Computed values

According to hybrid DFT (HSE06), Ge1 Ni1 Zn1 [P4/nmm] has a calculated bandgap energy of 0.00 eV.

At the DFT (r2SCAN) level, Mg3 Ni1 Ru2 Sn3 [P-62m] shows a magnesium electric field gradient (V_zz) of 1.05 ×10²¹ V/m², an asymmetry parameter of the electric field gradient at Mg of 0.91, an abs(C_Q) for Mg of 5.06 MHz, a frequency of the uppermost Mg NQR line of 1.36 MHz, a nickel electric field gradient (V_zz) of 4.70 ×10²¹ V/m² and an asymmetry parameter of the electric field gradient at Ni of 0.00.

At the r²SCAN+rVV10 level, In3 Sc3 Se8 Ti1 [R-3m] shows a mean atomic volume of 25.3 Å³/atom.

According to r²SCAN+rVV10, C4H12N14O2 [P21/c] has an oxygen electric field gradient (V_zz) of 26.1 ×10²¹ V/m², an asymmetry parameter of the electric field gradient at O of 0.25, an abs(C_Q) for O of 16.2 MHz and a frequency of the uppermost O NQR line of 4.79 MHz.

According to r²SCAN+U, Eu1 Mn2 O5 [Pbam] has a shortest Mn–O bond length of 1.88 angstrom and a shortest Eu–O bond length of 2.36 angstrom.

According to DFT (r2SCAN), F1 Li1 N8 Si4 Sr4 [P4nc] has a single-crystal elastic constant C11 of 243 GPa, a single-crystal elastic constant C12 of 67.1 GPa, a single-crystal elastic constant C13 of 60.3 GPa, a single-crystal elastic constant C33 of 334 GPa, a single-crystal elastic constant C44 of 76.1 GPa and a single-crystal elastic constant C66 of 87.8 GPa.

At the DFT (r2SCAN) level, V4Mo3Pd [P4/mmm] shows a ρλ product along the least favorable axis of 14.9 ×10⁻¹⁶ Ω m².

According to DFT (r2SCAN), Mg2Hg [Pnma] has an optical dielectric constant (real part, 633 nm) of -24 and an Im(ε) at 633 nm of 25.

At the DFT (r2SCAN) level, Ir1 Sc2 Y1 [Cmcm] shows a total spin magnetic moment with spin-orbit coupling of 0.86 μB per formula unit.

At the DFT (r2SCAN) level, N3 Sn2 Ti5 [R-3m] shows a tin electric field gradient (V_zz) of -26.8 ×10²¹ V/m² and an asymmetry parameter of the electric field gradient at Sn of 0.00.

At the r²SCAN shifted to the HSE06 gap level, CaBeO2 [P3121] shows a photon energy at which the direct absorption coefficient reaches 1 μm⁻¹ of 7.10 eV, a calculated absorption onset energy minus bandgap of 0.22 eV, a photon energy at which the direct absorption coefficient reaches 10 μm⁻¹ of 7.38 eV, a direct absorption coefficient at 589 nm of 0.00 per μm and an ideal solar cell efficiency for a 0.5 μm thick absorber with direct absorption only of 0.0 %.

At the DFT (r2SCAN) level, LaPd2CuGa2 [Cmmm] shows a shortest Cu–Ga bond length of 2.48 angstrom, a shortest Pd–Ga bond length of 2.60 angstrom and a shortest La–Ga bond length of 3.21 angstrom.

At the DFT (r2SCAN) level, Ga3 In1 [Cmcm] shows a spectral extent of optical hyperbolicity of 0.00 eV and a mean interband ε″ (800–2500 nm) of 120.

According to DFT (r2SCAN), Au1 La4 Ni3 [Pmm2] has an unscreened Drude plasma frequency ħω_p of 4.00 eV, a lowest principal unscreened plasma frequency of 3.28 eV, a first (lowest) plasmon energy of 11.47 eV, a quasi-static Q_LSPR (−ε_1/ε_2) at 633 nm of 0.10, a solar absorptance of an opaque sample of 41 % and a T_lum (film thickness 10 nm) of 24 %.

According to DFT (r2SCAN), C1 In1 Ti2 [P63/mmc] (remark: metallic, and in good metals electrons carry most of the heat) has an electronic thermal conductivity LσT at room temperature (Wiedemann–Franz) of 62 W/m-K, a K/μ of 1.30, a P-wave velocity V_P of 6.74 km s⁻¹, a S-wave velocity V_S of 4.15 km s⁻¹, an average speed of sound of 4.58 km s⁻¹, a θ_D of 553 K and a κ_min of 1.4 W/m-K.

At the r²SCAN+rVV10 level, Ba6 Bi3 P1 [P21/c] shows an effective electron mass at 6° to the [10−1] direction of 0.19 m_0, an electron effective mass along [010] of 0.21 m_0 and an effective electron mass at 25° to the a* axis of 0.23 m_0.

At the DFT (r2SCAN) level, Ba2Pd2Zn [C2/c] shows an unscreened Drude plasma frequency ħω_p of 2.79 eV, a lowest principal unscreened plasma frequency of 2.18 eV, a first (lowest) plasmon energy of 21.17 eV, a quasi-static Q_LSPR (−ε_1/ε_2) at 633 nm of 0.25, a solar absorptance of an opaque sample of 47 % and a T_lum (film thickness 10 nm) of 40 %.

At the r²SCAN+rVV10 level, Hg3 Se4 Zn1 [I-42m] shows a reflectance at 450 nm of 33 %, a reflectance at 550 nm of 33 %, a reflectance at 633 nm of 30 % and a reflectance at 650 nm of 29 %.

According to DFT (r2SCAN), Au2 Ga2 Mg1 Zr1 [P-6m2] has a calculated E_g^SOC of 0.00 eV.

At the r²SCAN+rVV10 level, (ClO2)SbF6 [P2/c] shows a K of 18.6 GPa.

At the r²SCAN+rVV10 shifted to the HSE06 gap level, C9H4S4 [C2/c] shows a long-wavelength refractive index of 2.14, an electronic part of the relative permittivity (ε_el) of 4.58, a real refractive index (589 nm) of 2.32, a Δn (long-wavelength limit) of 0.490, a birefringence (λ = 589 nm) of 0.657 and a photon energy at which the direct absorption coefficient reaches 1 μm⁻¹ of 2.71 eV.

According to r²SCAN+U, Mo1 Ni1 O6 Sr2 [Fm-3m] has a calculated dE_g^dir/d ln V of 2.82 eV, a normalized volume derivative of the magnetic moment, (V/M)(dM/dV) of -0.02 and a K of 155 GPa.

According to r²SCAN+rVV10, Ag1 Br4 Pu1 [C2/m] has a ⟨q_Bader⟩(Ag) of 0.51 e, a ⟨q_Bader⟩(Pu) of 1.90 e and a ⟨q_Bader⟩(Br) of -0.60 e.

According to DFT (r2SCAN), N2 Sc3 Tl1 [P63/mmc] has an unscreened Drude plasma frequency ħω_p of 4.15 eV, a lowest principal unscreened plasma frequency of 1.07 eV, a first (lowest) plasmon energy of 12.83 eV, a quasi-static Q_LSPR (−ε_1/ε_2) at 633 nm of 0.02, a solar absorptance of an opaque sample of 49 % and a T_lum (film thickness 10 nm) of 36 %.